Computed values

According to r²SCAN+rVV10, the band of the antisymmetric deformation of SiH3 bonded to Si (2 modes per cell) at the reacting site after the step SiH4(g) → SiH3* + H* (at an adatom and the nearest rest atom (bare Si and bare Si)) on clean Si(111)-2×2 with adatoms (1.5 nm² cell) (remark: not checked against measurements; this method's intensities are noisy on Si and Ge, and weak ones by twofold or more; the product may have lower forms) has an IR intensity per cell with the field normal to the surface of 0.6 km/mol.
At the PBEsol level, the band of the rock of CH3 bonded to C (mixed with the C-C stretch of CH3 bonded to C; the higher in wavenumber of 2 such; 2 modes per cell) at the reacting site after the step O-H* + O-Hf(NEtMe)3* → (O)2Hf(NEtMe)2* + HNEtMe (earlier: Hf(NEtMe)4 binds at O-H and loses NEtMe as HNEtMe) on amorphous SiO₂ surface with 4.1 OH groups per nm² (1.5 nm² cell) (remark: not checked against measurements; one small patch, and a learned potential made the glass; the product may have lower forms) shows an IR intensity per cell with the field normal to the surface of 3.7 km/mol.
At the r²SCAN+rVV10 level, the band of the symmetric N-H stretch of hydrogen-bonded NH2 bonded to Hf and Si (one mode per cell) at the reacting site after the step N-H* + Hf(OMe)4 → N-Hf(OMe)3* + MeOH on β-Si₃N₄(0001) covered with NH₂ (6.0 nm⁻²) and NH (6.0 nm⁻²) (1.5 nm² cell) (remark: not checked against measurements; the product may have lower forms) shows an IR intensity per cell with the field normal to the surface of 14 km/mol.